Simulation summary

formula; symmetry; system; theory; remark; result
Ag2 F8 In1 Ni1; P2/m; neutral In-on-Ag antisite, 24 atoms per supercell; HSE12; -; "total spin moment per cell 4 Bohr magnetons; maximum site-projected spin moment 1.830 Bohr magnetons"
Mn2 Se3 V1; Pm; Cr-on-Mn substitution (8-fold site), 1/8 substitution; rVV10; doubtful: the moment doesn't fit the electron count, so bands are partly filled on this k-mesh; "total spin moment per cell 0.557 Bohr magnetons; maximum site-projected spin moment 3.171 Bohr magnetons"
NaMgIrH6; F-43m; Au substituting for Mg, 1 in 4; vdW-DF; -; "total spin moment per cell 1 Bohr magnetons; maximum site-projected spin moment 0.281 Bohr magnetons"
rutile tin(IV) oxide; P4_2/mnm; P-on-O substitution, doped with 6.25% phosphorus; WC; -; "total spin moment per cell 0.926 Bohr magnetons; maximum site-projected spin moment 0.302 Bohr magnetons"
BiSeBr; -; Sb substituting for Se in a sheet, 1 in 12; DFT (r2SCAN); -; "total spin moment per cell 1 Bohr magnetons; maximum site-projected spin moment 0.263 Bohr magnetons"
cubic lanthanum(III) oxide; -; Sr-on-La substitution (site 1 of 2), 1/16 substitution; DFT (LDA); doubtful; "total spin moment per cell 0.215 Bohr magnetons; maximum site-projected spin moment 0.019 Bohr magnetons"
S8 Ta2 V1 W1; P-6m2; Bi-on-S substitution (site 4 of 4), 1/24 substitution; rVV10; doubtful; total spin moment per cell 3.639 Bohr magnetons
B2 Cr1 Ga1 O6; R-3; H-on-O substitution, 1/24 substitution; EV93; -; "total spin moment per cell 13 Bohr magnetons; maximum site-projected spin moment 3.590 Bohr magnetons"
Ge1 In2 Na2 Se6; Cc; neutral Na-on-In antisite (site 2 of 2), 44 atoms per supercell; BEEF-vdW; -; "total spin moment per cell 2.002 Bohr magnetons; maximum site-projected spin moment 0.286 Bohr magnetons"
CsHgBiF6; P312; neutral F vacancy, 27-atom cell; HLE16; -; total spin moment per cell 0.999 Bohr magnetons
Co1 Dy1 In5; P4/mmm; Sn-on-In substitution (12-fold site), 1/20 substitution; DFT-PBEsol; doubtful; total spin moment per cell 18.1 Bohr magnetons
tungstenite (tungsten(IV) sulfide); P6_3/mmc; Zn-on-W substitution, 1/8 substitution; r2SCAN+rVV10; doubtful: the moment doesn't fit the electron count, so bands are partly filled on this k-mesh; "total spin moment per cell 0.802 Bohr magnetons; maximum site-projected spin moment 0.077 Bohr magnetons"
AlB2N3; Pm; neutral N interstitial, 48-atom cell; r2SCAN+D4; -; "total spin moment per cell 1 Bohr magnetons; maximum site-projected spin moment 0.416 Bohr magnetons"
Rb2CrH5; P4/mmm; neutral Cr vacancy, 32-atom cell; r2SCAN+rVV10; not the ground state; "total spin moment per cell 10 Bohr magnetons; maximum site-projected spin moment 2.807 Bohr magnetons"
cadmium metastannate; Pnma; Au-on-Cd substitution, 1/8 substitution; r2SCAN+rVV10; -; "total spin moment per cell 1 Bohr magnetons; maximum site-projected spin moment 0.502 Bohr magnetons"
Hf2 S7 Se1 Zr2; P3m1; neutral S monovacancy (site 6 of 7), 48 atoms per supercell; r2SCAN+D3(BJ); doubtful: the moment doesn't fit the electron count, so bands are partly filled on this k-mesh; "total spin moment per cell 1.778 Bohr magnetons; maximum site-projected spin moment 0.222 Bohr magnetons"